Computed values

According to r2SCAN-L, Hf<sub>2</sub>ZrAl (space group P4/mmm, no. 123) has a density of states within about 0.4 eV of the Fermi energy of 0.835 states/eV per atom. At the BEEF-vdW level, a gadolinium dopant on a titanium site (3-fold site) in Ti<sub>8</sub>C<sub>5</sub> (space group R-3m, no. 166) (substitution level 1/16) shows a density of states within about 0.4 eV of the Fermi energy of 0.591 states/eV per atom, a near-E<sub>F</sub> spin polarization of -2.53 %, a net spin magnetic moment per cell of 7.308 Bohr magnetons and a maximum local spin moment of 6.836 Bohr magnetons. According to r2SCAN+D3(BJ), a neutral Se vacancy (site 7 of 9) in Pt5SSe9 (space group P3m1) (45-atom cell) has a density of states within about 0.4 eV of the Fermi energy of 0.238 states/eV per atom. At the r2SCAN meta-GGA level, ZrCuGa (space group Imm2, no. 44) shows a density of states within about 0.4 eV of the Fermi energy of 0.594 states/eV per atom. At the DFT (PBEsol) level, HfIr6Ga5 (space group Immm) shows a density of states within about 0.4 eV of the Fermi energy of 0.294 states/eV per atom. At the DFT (PBEsol) level, an iridium dopant on a cobalt site in Ru<sub>3</sub>CoRh<sub>2</sub>Al<sub>6</sub> (space group Cmmm, no. 65) (substitution level 1/4) (remark: doubtful: it relaxed to a cell whose proportions differ from the given one's by over 8%) shows a density of states within about 0.4 eV of the Fermi energy of 0.487 states/eV per atom. At the DFT (PBEsol) level, a hafnium dopant on a titanium site in NiAs-type TiSe (space group P6<sub>3</sub>/mmc, no. 194) (substitution level 1/18) shows a density of states within about 0.4 eV of the Fermi energy of 0.596 states/eV per atom. At the DFT (PBEsol) level, a neutral Co-on-Mo antisite (next to 2 Co, 10 Mo and 2 Ti) in TiMo6Co (space group C2/m) (24-atom cell) shows a density of states within about 0.4 eV of the Fermi energy of 0.969 states/eV per atom, a near-E<sub>F</sub> spin polarization of -6.17 %, a net spin magnetic moment per cell of 5.413 Bohr magnetons and a maximum local spin moment of 1.315 Bohr magnetons. According to AM05, WPdSi (space group Pnma, no. 62) has a density of states within about 0.4 eV of the Fermi energy of 0.594 states/eV per atom. At the r2SCAN meta-GGA level, a neutral silicon monovacancy in BaAu<sub>3</sub>Si (space group R3, no. 146) (35-atom supercell) shows a density of states within about 0.4 eV of the Fermi energy of 0.299 states/eV per atom. According to DFT-LDA, an yttrium dopant on a ruthenium site in orthorhombic RuB<sub>2</sub> (substitution level 1/8) has a density of states within about 0.4 eV of the Fermi energy of 0.307 states/eV per atom. According to HSE06 hybrid DFT, Ni3RhAg2Cu6 (space group I4mm) has a density of states within about 0.4 eV of the Fermi energy of 0.268 states/eV per atom, a near-E<sub>F</sub> spin polarization of -12.25 % and a maximum local spin moment of 0.959 Bohr magnetons.